Q: What does harmonic transition-state theory on r²SCAN+rVV10//rev-vdW-DF2 give for the reaction Al(CH3)3Cl* + MoCl3* → Al(CH3)2Cl* + Mo(CH3)Cl3* on Mo(111) (remark: the same calculation in rev-vdW-DF2 missed its lab check on barriers; the barrier may be far too high, as the path may not begin at the reactant's lowest pose; only an estimate, as no saddle converged)?
A: The log10 of the forward rate constant in s⁻¹ (200 °C, per site at unit coverages) is -14.2, the log10 of the forward rate constant in s⁻¹ (300 °C, per site at unit coverages) is -9.5, the log10 of the forward rate constant in s⁻¹ (400 °C, per site at unit coverages) is -6.2 and the log10 of the backward rate constant in s⁻¹ (300 °C, per site at unit coverages) is -19.1.

Task: estimate the harmonic transition-state theory on RPBE//rev-vdW-DF2 result for loss of one H atom from adsorbed CH2C(CH2)N to the surface, forming CH2C(CH)N* and H*, on Si-terminated TaSi2(10-12) (remark: the surface itself rearranges).
Answer: log10 of the forward rate constant in s⁻¹ (200 °C) 2.9, log10 of the forward rate constant in s⁻¹ (300 °C) 4.7, log10 of the forward rate constant in s⁻¹ (400 °C) 6.0 and log10 of the backward rate constant in s⁻¹ (300 °C, per site at unit coverages) 7.2

Q: What does harmonic transition-state theory on r²SCAN+rVV10//rev-vdW-DF2 give for CH2N(CH)CHC(ads) → CH2N(C)CHC(ads) + H(ads) on Ni-terminated δ-Ni2Si(100) (axes b < a < c) (remark: the same calculation in rev-vdW-DF2 missed its lab check on barriers)?
A: The log10 of the forward rate constant in s⁻¹ (200 °C) is 7.4, the log10 of the forward rate constant in s⁻¹ (300 °C) is 8.4, the log10 of the forward rate constant in s⁻¹ (400 °C) is 9.1 and the log10 of the backward rate constant in s⁻¹ (300 °C, per site at unit coverages) is 10.9.

Q: What does harmonic transition-state theory on r²SCAN+rVV10//rev-vdW-DF2 give for the reaction Ir(EtCp)(chd)* → Ir(cyclo[CH2CHCHCHCHCH])(EtCp)* + H* on Ir(111) precovered with 7.4 O per nm² (1.61 nm² cell, chd: 1,3-cyclohexadiene) (remark: the same calculation in rev-vdW-DF2 missed its lab check on clean surfaces' barriers; includes a transfer of charge that depends on the cell, and is probably overstated; an adsorbed state may be short-lived; may be too fast, as any rise to the separated fragments isn't counted)?
A: The log10 of the forward rate constant in s⁻¹ (200 °C) is 9.5, the log10 of the forward rate constant in s⁻¹ (300 °C) is 10.0 and the log10 of the forward rate constant in s⁻¹ (400 °C) is 10.4.